crystal	system	functional	remark	ΔEB(Ni 2p3/2) relative to the substrate line [eV]
bare NiSi(010), in the setting Pnma, whose b is the shortest axis	surface Ni atom (bonded to 4 Si, and to N of the adsorbate; 0.4 Å above the adsorbate-free surface's top heavy atom) beside intact adsorbed HfCp(NMe2)3, coverage 0.44 per nm²	PBEsol ΔSCF on r2SCAN+rVV10 geometries	its lab check passed, but had no case like this; the thin slab distorts; the surface is metastable, as it has a lower form	-0.65
bare (111)-oriented nickel surface	surface Ni atom (bonded to 9 Ni, and to Mo of the adsorbate; level with the adsorbate-free surface's top heavy atom) beside the adsorbed product of the step MoO2Cl2 → MoO2Cl* + Cl*, surface coverage 1.20 nm⁻²	PBEsol ΔSCF on r2SCAN+rVV10 geometries	its lab check passed, but had no case like this; the product may have lower forms; about the mean of a spin-split line	0.41